W(CO)2 adsorbed on W(110) by rev-vdW-DF2 → shortest bond from adsorbate W to surface W 2.53 Å, smallest bond length between C of the adsorbate and W of the surface 2.08 Å, smallest bond length between O of the adsorbate and W of the surface 2.06 Å, r$_{max}$(W–C), adsorbate-internal bonds 2.45 Å, r$_{max}$(C–O), adsorbate-internal bonds 1.34 Å, d_W–O of the adsorbed species 2.02 Å